DFT results

Calculations on Sc substituting for Y in MgYAu4Zn2 (R-3m) (1 in 4) with r²SCAN yield a density of states N(E) averaged over approximately E_F ± 0.4 eV of 0.354 states/eV per atom.

Calculations on bromine replacing sulfur (site 6 of 10) in Sn2Ti2ZrS10 (P3m1, #156) (1/30 substitution) with HSE06+D3(BJ) (remark: doubtful: it includes the strain energy of another functional's geometry) yield an energy of substitution of 0.52 eV.

Calculations on C14 Laves phase ScTc2 (P63/mmc) with LDA yield a density of states N(E) averaged over approximately E_F ± 0.4 eV of 0.943 states/eV per atom.

Calculations on the (11-20) surface of Ni2AuSn4 (R-3m) (4.2 Å film) with HSE06 yield an E_vac − E_F of 4.53 eV.

With r²SCAN, we obtain for a (0 1 0)-oriented GaPd2Ba surface (Pmmn, #59) (thickness t = 13.9 Å) a surface energy of 1.01 J m-2.

With r²SCAN, we obtain for a neutral manganese monovacancy in Zn2Au5Mn (Pbam, #55) (32 atoms per supercell, pure elements as reference) a defect formation energy of 0.80 eV.

With mBEEF, we obtain for rock-salt niobium(IV) carbide a density of states N(E) averaged over approximately E_F ± 0.4 eV of 0.358 states/eV per atom.

With HSE06, we obtain for a (1 1 0)-oriented AlAg2Y surface (Fm-3m, #225) (thickness t = 11.9 Å) an E_vac − E_F of 3.58 eV.